{"formula": "Si2C3", "sg": "Imm2", "case": "at 2 GPa", "xc": "r²SCAN-L", "near-Fermi-level density of states (DOS, window half-width ≈ 0.2 eV) [states/eV per atom]": 0.135}
{"formula": "rhombohedral CrAs2Se6", "sg": "R3", "xc": "r²SCAN+rVV10", "near-Fermi-level density of states (DOS, window half-width ≈ 0.2 eV) [states/eV per atom]": 0.582, "maximum local spin moment [Bohr magnetons]": 2.946}
{"formula": "monoclinic Ir-Fe compound IrFe5", "sg": "C2/m", "xc": "optB88-vdW", "near-Fermi-level density of states (DOS, window half-width ≈ 0.2 eV) [states/eV per atom]": 1.534}
{"formula": "tetragonal Ti-Co-Al compound TiCo5Al4", "sg": "P4/mmm", "xc": "r2SCAN meta-GGA", "remark": "doubtful", "near-Fermi-level density of states (DOS, window half-width ≈ 0.2 eV) [states/eV per atom]": 0.371, "spin polarisation in the vicinity of the Fermi level [%]": 15.33, "maximum local spin moment [Bohr magnetons]": 0.634}
{"formula": "rhombohedral NiSbSn", "sg": "R-3m", "case": "biaxially strained by -1.5% in the (0001) plane", "xc": "rMS-RPBEl", "near-Fermi-level density of states (DOS, window half-width ≈ 0.2 eV) [states/eV per atom]": 0.533}
{"formula": "Al3Se2", "sg": "R-3m", "xc": "MS2", "near-Fermi-level density of states (DOS, window half-width ≈ 0.2 eV) [states/eV per atom]": 0.316}
{"formula": "cubic palladium telluride PdTe", "sg": "Fm-3m", "xc": "HSE06 hybrid DFT", "near-Fermi-level density of states (DOS, window half-width ≈ 0.2 eV) [states/eV per atom]": 0.486, "⟨v_F⟩ [10⁵ m/s]": 11.91, "relative energy vs. the P63/mmc polymorph [meV per atom]": 84.16}
{"formula": "hexagonal tantalum hafnium carbide Ta2HfC", "sg": "P6_3/mmc", "case": "under 15 GPa", "xc": "r²SCAN+SOC", "near-Fermi-level density of states (DOS, window half-width ≈ 0.2 eV) [states/eV per atom]": 0.797}
{"formula": "orthorhombic Ca-Hf-Nb-Ir compound Ca2HfNb3Ir4", "sg": "C222", "case": "under 2 GPa", "xc": "DFT-LDA", "near-Fermi-level density of states (DOS, window half-width ≈ 0.2 eV) [states/eV per atom]": 0.392}
{"formula": "HfZrVSe6", "sg": "R3", "case": "on the lattice of HfZrVS6", "xc": "vdW-DF-C09", "near-Fermi-level density of states (DOS, window half-width ≈ 0.2 eV) [states/eV per atom]": 0.476, "spin polarisation in the vicinity of the Fermi level [%]": 77.12, "maximum local spin moment [Bohr magnetons]": 1.316}
{"formula": "trigonal yttrium scandium sulfide YSc2S3", "sg": "P-3m1", "case": "uniaxial strain ε = -2% along [11-20]", "xc": "DFT (PBEsol)", "near-Fermi-level density of states (DOS, window half-width ≈ 0.2 eV) [states/eV per atom]": 0.461, "E_strain [meV per atom]": 2.410, "uniaxial stress σ (positive in tension) [GPa]": -2.051}
{"formula": "HfZn3Ga3", "sg": "R-3m", "case": "-0.5% biaxial strain in the (0001) plane", "xc": "DFT (PBEsol)", "near-Fermi-level density of states (DOS, window half-width ≈ 0.2 eV) [states/eV per atom]": 0.269, "E_strain [meV per atom]": 0.613, "mean in-plane stress σ_∥ (positive = tensile) [GPa]": -1.181}
{"formula": "monoclinic tin rhenium selenide SnReSe4", "sg": "C2/m", "xc": "DFT (PBEsol)", "near-Fermi-level density of states (DOS, window half-width ≈ 0.2 eV) [states/eV per atom]": 0.672, "spin polarisation in the vicinity of the Fermi level [%]": 36.98, "maximum local spin moment [Bohr magnetons]": 1.212}
{"formula": "cubic Rh", "sg": "Fm-3m", "case": "uniaxial strain ε = +1% along [110]", "xc": "r2SCAN meta-GGA", "near-Fermi-level density of states (DOS, window half-width ≈ 0.2 eV) [states/eV per atom]": 1.276, "⟨v_F⟩ [10⁵ m/s]": 6.248, "E_strain [meV per atom]": 1.884, "uniaxial stress σ (positive in tension) [GPa]": 4.200}
{"formula": "CrMn2Pt", "sg": "Fm-3m", "xc": "DFT (PBEsol)", "remark": "doubtful", "near-Fermi-level density of states (DOS, window half-width ≈ 0.2 eV) [states/eV per atom]": 1.008, "⟨v_F⟩ [10⁵ m/s]": 2.244, "spin polarisation in the vicinity of the Fermi level [%]": 29.40, "G_Hill [GPa]": 54.30, "aggregate Young's modulus Y (VRH) [GPa]": 144.6, "stiffness matrix element C11 [GPa]": 168.1}
{"formula": "rhombohedral platinum silver fluoride PtAgF6", "sg": "R-3", "case": "under 12 GPa", "xc": "DFT-LDA", "near-Fermi-level density of states (DOS, window half-width ≈ 0.2 eV) [states/eV per atom]": 0.775}